Simulation summary

According to r2SCAN+rVV10, InCl₃ adsorbed on the Ir(111)(2×2)-O surface with O in fcc hollows at 1/4 ML (non-dissociative adsorption, θ = 0.98 nm⁻²) (remark: partly dissociated, with a bond stretched by over 18%) has a shortest bond from adsorbate In to surface Ir of 2.66 Å, a shortest bond from adsorbate Cl to surface Ir of 2.38 Å and a largest change in In-Cl bond length on adsorption of 0.487 Å.